We ran PBEsol+DMFT on Co2Ag3Al3 intermetallic in No. 123 and found that its highest long-lived on-site d-electron moment in the paramagnetic (PM) phase is 0.383 μB, its largest instantaneous d-electron local moment is 1.381 μB and its quasiparticle mass enhancement is 1.685.
We ran PBEsol+DMFT on V5Ge3 (vanadium germanide) in No. 193 (uniaxially strained by +1% along [1-100]) and found that its highest long-lived on-site d-electron moment in the paramagnetic (PM) phase is 0.650 μB, its largest instantaneous d-electron local moment is 2.043 μB and its quasiparticle mass enhancement is 1.569.
When D019 MoCo3 in No. 194 ((0001)-plane biaxial strain: +0.5%) is calculated with PBEsol+DMFT, the highest long-lived on-site d-electron moment in the paramagnetic (PM) phase is 0.240 μB, the largest instantaneous d-electron local moment is 1.768 μB and the quasiparticle mass enhancement is 1.538.
When Pt7Ni5 intermetallic in No. 25 ((010)-plane biaxial strain: +1%) is calculated with PBEsol+DMFT, the highest long-lived on-site d-electron moment in the paramagnetic (PM) phase is 0.534 μB, the largest instantaneous d-electron local moment is 1.058 μB and the quasiparticle mass enhancement is 1.816.